DFT results

crystal; space group; theory; magnetic moment [μ_B/atom]
MnCo7; P4/mmm; DFT-PBEsol; 1.20